DFT results

According to LDA on r²SCAN+rVV10 geometries, a free-standing (001) film of 6 cation layers cut from non-polar orthorhombic (Pbcn) ZrO2 (indexed on a 5.0 × 5.6 × 5.2 Å cell, with 2 H2O taken up on each face per 28 Å² cell) (remark: the same calculation in r2SCAN+rVV10 missed its lab check; the Pbcn crystal isn't quite a minimum; it may have no barrier to the lower form; rough, as the bare film leaves this phase; only metastable) has a mean H2O uptake energy per molecule, relative to the adsorbate-free film (negative if downhill) of -1.841 eV.
At the one-shot HSE06 on r²SCAN+rVV10 orbitals and geometries level, a freestanding (011)-oriented HfO2 thin film 8 cation layers thick, cut from the ferroelectric orthorhombic Pca2_1 phase (polar axis c, with 1 × (O replaced by N on the positive face and H⁺ added on the negative face) per 37 Å² cell) (remark: not checked against measurements; rough, as the bare film leaves this phase) shows an E(modified film + released H2O) − E(bare film + consumed NH3), per pair of charges added to the faces of 2.208 eV.
According to LDA on r²SCAN+rVV10 geometries, a substrate-free Hf0.5Zr0.5O2 film 8 cation layers thick, cut parallel to the (112) plane of the tetragonal P42/nmc crystal (indexed on a 3.6 × 3.6 × 5.2 Å cell, Hf and Zr in alternate planes, with 2 H2O taken up on each face per 37 Å² cell) (remark: the same calculation in r2SCAN+rVV10 missed its lab check; it may have no barrier to the lower form; rough, as the bare film leaves this phase; only metastable) has a mean H2O uptake energy per molecule, relative to the adsorbate-free film (negative if downhill) of -1.806 eV.